Simulation summary

monoclinic ordered Ga0.25Sc0.25Al0.25In0.25N (Cm, monoclinic)
functional: GGA-PBE
hole mass (harmonic mean over directions): 0.622 m_e

monoclinic ZrTi2SnS8 (C2/m, monoclinic), +1.5% uniaxial strain along [100]
functional: PBE+D3(BJ)
longest distance from Zr to its first shell of neighbours: 2.568 Å
mean transverse strain: -0.176 %